DFT results

When the reaction Al-O + HCl → Al-Cl + H-O of one molecule with one Al-O bond in amorphous Al3O3N (at one 1.76 Å bond picked as typical, with the attacked Al bonded to 2 O and 2 N, and the leaving O to 3 Al at angles of 93° and 137° to the bond, in the product) is calculated with r2SCAN+rVV10 (remark: a learned potential made the glass; other bonds change too; the attacked bond doesn't fully break), the distance from the attacked Al to the leaving O is 1.90 Å, the distance from the attacked Al to the molecule's Cl is 2.62 Å, the distance from the molecule's Cl to the transferred H is 3.16 Å and the distance from the leaving O to the transferred H is 0.99 Å.